r2SCAN ΔSCF on r2SCAN+rVV10 geometries gives a C atom (bonded to 3 H and C; one of 2 alike) of intact adsorbed Hf(MeCp)2Me(OMe) on a-SiO2 with F coverage of 4.1 nm⁻² (coverage 0.69 per nm²) (remark: its lab check passed, but had no case like this; one small patch, and a learned potential made the glass; the surface is metastable, as it has a lower form; partly dissociated, with a bond stretched by over 18%) a C 1s core-level binding energy (CLBE, from the surface's pre-adsorption vacuum level, aligned to one measured peak) of 290.73 eV.